r²SCAN on HSE06 geometries gives In on Ga's site next to Mn on Ga's site in wurtzite GaN (P63mc) (charge -1, spin 5/2, about Cs symmetry, nucleus: Mn with 4 N at 2.06 to 2.07 Å, part of the defect and with the most spin) (remark: not checked against measurements) a ⁵⁵Mn NQCC (eQV_zz/h) of -7.55 MHz.